Computed values

[r2SCAN meta-GGA] amorphous Ge14Sb20Se50S16 (remark: a learned potential made the glass): static k value = 12.9
[r2SCAN meta-GGA] amorphous Ge37Te26Se37 (remark: a learned potential made the glass): static k value = 15.3